Simulation summary

[HSE06] La6Ir2CoAu [R3], Rh substituting for Ir (next to 1 Au and 6 La), 1 in 6: energy of substitution = 0.0 eV
[rev-vdW-DF2] AgAlO2 [P63/mmc], Pb substituting for Ag, 1 in 8 (remark: doubtful: it includes the strain energy of another functional's geometry): energy of substitution = 0.5 eV
[r²SCAN+rVV10] BaCo2S3 [Cmcm], Br_S (4-fold site), 1-in-12 replacement (remark: doubtful: it includes the strain energy of another functional's geometry): energy of substitution = 0.7 eV
[HSE06+D3(BJ)] Zr3SSe5 [P3m1], Nb substituting for Zr (site 1 of 3), 1 in 12 (remark: doubtful: it includes the strain energy of another functional's geometry): energy of substitution = 2.6 eV
[r2SCAN] HfSi2C3 [P3m1], B_Si (site 3 of 4), 1-in-16 replacement: energy of substitution = 3.4 eV
[PBEsol] Na3InP2O8 [C2/m], Se_O (site 3 of 3), 1-in-24 replacement: energy of substitution = 4.0 eV
[BEEF-vdW] magnesium telluride [F-43m], Cl_Te, 1-in-16 replacement (remark: doubtful: it includes the strain energy of another functional's geometry): energy of substitution = 0.6 eV
[r²SCAN+SOC] Y5Si3 [P63/mcm], Pb substituting for Si, 1 in 12 (remark: doubtful: it includes the strain energy of another functional's geometry): energy of substitution = 0.3 eV
[HSE06] Sn4Si4C3Ge5 [P1], Ga_Si (site 1 of 4), 1-in-8 replacement: energy of substitution = -0.4 eV
[MACE-MPA-0 (machine-learned potential)] SnSb2Te4 [R-3m], Na_Sb, 1-in-8 replacement (remark: doubtful: it includes the strain energy of another functional's geometry): energy of substitution = -1.0 eV
[PBEsol] CrV2S4 [P-1], I_S (5-fold site), 1-in-16 replacement: energy of substitution = 2.0 eV
[r2SCAN] BaCa3Ir [R-3m], Sr_Ba, 1-in-7 replacement: energy of substitution = 0.0 eV
[r²SCAN+SOC] Ag2Cu [P4/nmm], Pt_Ag (13-fold site), 1-in-16 replacement: energy of substitution = -0.4 eV
[rev-vdW-DF2] Bi3InS6 [Cm], Sb substituting for Bi (site 3 of 3), 1 in 9 (remark: doubtful: it includes the strain energy of another functional's geometry): energy of substitution = 0.3 eV
[r2SCAN] tricalcium silicate [P6_3mc], Al_Si, 1-in-4 replacement (remark: doubtful): energy of substitution = 2.0 eV
[r²SCAN+rVV10] NbMo3SSe7 [P3m1], Sb_S, 1-in-4 replacement: energy of substitution = 2.2 eV
[PBEsol] Mg8SiGe3 [Pm-3m], Bi substituting for Ge, 1 in 6: energy of substitution = 0.5 eV
[LDA] AlB2P3 [P6_3mc], Ga_B (site 2 of 2), 1-in-16 replacement (remark: doubtful: it includes the strain energy of another functional's geometry): energy of substitution = 0.4 eV
[MACE-MPA-0 (machine-learned potential)] ilmenite-type magnesium metagermanate, Ru_Ge, 1-in-8 replacement: energy of substitution = 2.8 eV
[r²SCAN+SOC] MgAu14Cu [P4/mmm], Ag_Au (site 4 of 5), 1-in-28 replacement (remark: doubtful: it includes the strain energy of another functional's geometry): energy of substitution = 0.1 eV
[r²SCAN+rVV10] Fe3Al2Si3 [P-1], Ge_Si (6-fold site), 1-in-12 replacement (remark: doubtful: it includes the strain energy of another functional's geometry): energy of substitution = 0.6 eV
[PBEsol] Ga2Al5P4As3 [R3m], Se_P (site 3 of 4), 1-in-16 replacement: energy of substitution = 0.5 eV
[MACE-MPA-0 (machine-learned potential)] Ti3Pd5 [P4/mmm], Na substituting for Ti (next to 10 Pd and 4 Ti), 1 in 12: energy of substitution = 2.4 eV
[r2SCAN] Rb3KNa2Bi2 [P3m1], Te substituting for Bi (site 1 of 2), 1 in 8: energy of substitution = -1.0 eV
[r2SCAN] MgScCu2 [P4/mmm], Zn_Cu, 1-in-16 replacement: energy of substitution = -0.2 eV
[LAK] Rh2PdAl3 [P4/mmm], Au_Pd, 1-in-4 replacement (remark: doubtful: it includes the strain energy of another functional's geometry): energy of substitution = 1.2 eV
[PBEsol] MgZrCo4 [F-43m], In_Mg, 1-in-4 replacement: energy of substitution = 0.0 eV
[r²SCAN+rVV10] MgCu2SiS3Se [Cm], Br_S (site 2 of 2), 1-in-12 replacement: energy of substitution = 1.7 eV
[r2SCAN] TiAu4 [C2/m], Sb substituting for Au, 1 in 24: energy of substitution = 1.5 eV
[PBEsol] L12 Pt3Ag [Pm-3m], Re_Pt, 1-in-24 replacement (remark: doubtful): energy of substitution = 0.5 eV
[PBEsol] IrSb [P6_3/mmc], Cu_Ir, 1-in-24 replacement: energy of substitution = 0.1 eV
[HSE06] Sr3CaHf4O12 [Pm], Lu substituting for Hf (site 2 of 2), 1 in 8 (remark: doubtful: it includes the strain energy of another functional's geometry): energy of substitution = 4.1 eV